formula	system	method	remark	quadrupole coupling C_Q of ¹¹⁵In [MHz]
amorphous InGaZnO4 (cooled at 270 K/ps)	In atom (bonded to 5 O; 2.18 Å from the defect) at an O vacancy (charge +2; the missing O was bonded to 2 In and 2 Zn; nearest metals In at 2.2 Å, In at 2.4 Å, Zn at 2.7 Å, Zn at 2.9 Å and Zn at 3.1 Å)	HSE06 on r²SCAN geometries	such values missed their lab check, which had only other elements; a learned potential made the glass	170